DFT results

formula	case	theory	remark	result
bare silicon (001) wafer surface, 2×1 reconstructed	reaction H2S(g) → SH* + H* (dissociative adsorption) at neighbouring atoms of two dimers in one row (bare Si and bare Si), 2.36 nm² surface cell	r²SCAN+rVV10	not checked against measurements	pre-reaction adsorption energy, negative when bound -0.67 eV; product energy referenced to the separated reactants -2.50 eV
α-cristobalite SiO2(101) surface with a single-silanol density of 4.9 nm⁻²	reaction O-H* + Hf(MeCp)2Me(OMe) → O-Hf(MeCp)Me(OMe)* + MeCpH (first ligand exchange), 1.63 nm² surface cell	HSE06-D3(BJ)//r²SCAN+rVV10	not checked against measurements	pre-reaction adsorption energy, negative when bound -1.28 eV; energy change on going from the separated reactants to the separated products -0.74 eV; energy of the separated products relative to the separated reactants, at the best site found -1.05 eV; energy change from separated reactants to products still adsorbed on the surface -0.88 eV; desorption energy of the gas-phase product 0.14 eV
clean Ge(001)-2×1 with −3.0% in-plane biaxial strain	reaction BH3(g) → BH2* + H* (dissociative adsorption) at the two atoms of one dimer (bare Ge and bare Ge), 2.41 nm² surface cell	RPBE//r²SCAN+rVV10	not checked against measurements	pre-reaction adsorption energy, negative when bound -0.84 eV
In-adatom-stabilized clean InN(0001)-(2×2) surface	reaction SiH4(g) → SiH3* + H* (dissociative adsorption; SiH3 goes to the In adatom and H to the In rest atom) at an adatom and the nearest rest atom (bare In and bare In), 1.30 nm² surface cell	r²SCAN+rVV10	not checked against measurements	pre-reaction adsorption energy, negative when bound -0.42 eV
clean silicon (001) 2×1 surface with one phosphorus atom just beneath the site	reaction Si2H6(g) → Si2H5* + H* (dissociative adsorption) at the two atoms of one dimer (bare Si and bare Si), 2.36 nm² surface cell	rev-vdW-DF2//r²SCAN+rVV10	not checked against measurements	pre-reaction adsorption energy, negative when bound -0.54 eV; product energy referenced to the separated reactants -2.21 eV
Cl-covered Si0.75Ge0.25(001)-2×1, coherently strained to Si (−1.0% in-plane strain)	reaction H(g) + Cl* → HCl(g) (abstraction by a radical) at a surface Si atom, 2.36 nm² surface cell	HSE06-D3(BJ)//r²SCAN+rVV10 with a CCSD(T) cluster correction	not checked against measurements; one random arrangement of the alloy	pre-reaction adsorption energy, negative when bound -0.02 eV; energy change on going from the separated reactants to the separated products -0.36 eV; energy change from separated reactants to products still adsorbed on the surface -0.61 eV; desorption energy of the gas-phase product 0.25 eV
Cl-covered Si(001)-2×1, with one C atom just under the site	reaction SiCl2(g) + Cl* → SiCl3* (insertion in a surface bond) at a surface Si atom, 2.36 nm² cell	HSE06-D3(BJ)//r²SCAN+rVV10	not checked against measurements	pre-reaction adsorption energy, negative when bound -0.40 eV; product energy referenced to the separated reactants -1.44 eV
HfF4(100) with one added HfF4 unit	ligand transfer F* + AlCl(CH3)2 → Cl* + AlF(CH3)2, which hands Cl to the added Hf atom (originally bonded to 6 F), 1.52 nm² surface cell	rev-vdW-DF2//r²SCAN+rVV10	not checked against measurements	binding energy of the reactant on the surface before reaction (negative if bound) -1.44 eV; energy change of reaction, separated reactants to products after desorption 0.04 eV; reaction energy with products still adsorbed, relative to the separated reactants -1.61 eV; desorption energy of the volatile product 1.65 eV
β-Si3N4(0001) with NH2 and NH coverages of 6.0 and 6.0 nm⁻²	etch step (*N)HfF3 + H2O(g) → *NH + HfF3(OH)(g) (H2O breaking the last Hf-N back bond; once the site has reacted with 2 HF; Hf in place of the reacting Si atom; the site also has a dative bond to *NH2), 1.50 nm² surface cell	rev-vdW-DF2//r²SCAN+rVV10	not checked against measurements	initial-state adsorption energy E_ad (negative for binding) -0.44 eV; ΣE(isolated products) − ΣE(isolated reactants) 0.81 eV; relative energy of the adsorbed product state (separated reactants = 0) -0.78 eV; desorption energy E_des of the volatile product 1.59 eV
Cl-terminated Si0.5Ge0.5(100)-(2×1) surface with one Cl per dimer atom	etch step (*Ge)(*Si)SiCl2 + HCl(g) → (*Si)SiCl3 + *GeH (HCl breaking the Si-Ge back bond; once the site has reacted with 1 HCl), 1.22 nm² surface cell	rev-vdW-DF2//r²SCAN+rVV10	not checked against measurements; includes the strain of a crowded layer; one random arrangement of the alloy	binding energy of the reactant on the surface before reaction (negative if bound) -0.16 eV; reaction energy relative to the separated reactants, at the most favorable site found -0.23 eV
β-phase ZrF4(100)	ligand transfer F* + AlCl(CH3)2 → CH3* + AlFCl(CH3), which hands CH3 to a top Zr atom (originally bonded to 6 F; already with 2 CH3 in place of as many F), 1.54 nm² surface cell	HSE06-D3(BJ)//r²SCAN+rVV10	not checked against measurements	binding energy of the reactant on the surface before reaction (negative if bound) -1.48 eV; reaction energy with products still adsorbed, relative to the separated reactants 0.58 eV; reaction energy with the surface in its lowest-energy configuration found, separated reactants to separated products 1.09 eV
In2O3(111) (bixbyite, fluorinated, 3.4 bridging F/nm²)	etch step HCl(g) → Cl (on 3 In) + H (on 1 O) (HCl splitting its H-Cl bond, starting over In and O), 1.78 nm² surface cell	RPBE//r²SCAN+rVV10	not checked against measurements	initial-state adsorption energy E_ad (negative for binding) -0.04 eV; relative energy of the product (separated reactants = 0) -0.94 eV